DFT results

## Cu2Si (space group No. 8)
r²SCAN results
unscreened free-electron (Drude) plasma energy: 5.85 eV
smallest principal Drude plasma energy ħω_p: 5.68 eV
ħω of the lowest plasmon: 17.79 eV
plasmonic quality factor −ε1/ε2 at 633 nm: 0.33
solar absorptance at zero transmittance: 30 %
light transmittance τv of a 10 nm layer: 16 %

## LiNaGeSe3 (space group No. 63)
r2SCAN+rVV10 results
density of states effective mass for electrons: 0.28 m0
conduction band effective density of states Nc at 300 K: 3.8e+18 cm⁻³
energy of the next conduction band above the lowest one: 0.54 eV
hole effective mass mh*: 0.69 m0
valence-band density-of-states effective mass: 1.1 m0
VB effective density of states at 300 K: 2.8e+19 cm⁻³

## MnK2Te2 (space group No. 72)
r2SCAN+rVV10 results
B0: 21 GPa

## Mg4La2Ca3 (space group No. 164)
r²SCAN results
calculated band-gap energy: 0.00 eV